Calculated properties

According to r2SCAN meta-GGA, orthorhombic TiPt4Al in No. 65 (remark: without LO-TO splitting) has a maximum zone-center phonon frequency (no LO-TO splitting) of 360 cm⁻¹.
At the DFT (PBEsol) level, orthorhombic VWAgPt in No. 47 (remark: without LO-TO splitting) shows a maximum zone-center phonon frequency (no LO-TO splitting) of 230 cm⁻¹.
At the CHGNet 0.3.0 (machine-learned potential) level, monoclinic AuAg2 in No. 12 (-0.75% biaxial strain in the (001) plane) (remark: without LO-TO splitting) shows a maximum zone-center phonon frequency (no LO-TO splitting) of 125 cm⁻¹.
According to HSE03, cubic Fr2AgGaF6 in No. 225 (+1.5% biaxial strain in the (111) plane, other dimensions held) (remark: without LO-TO splitting) has a maximum zone-center phonon frequency (no LO-TO splitting) of 487 cm⁻¹.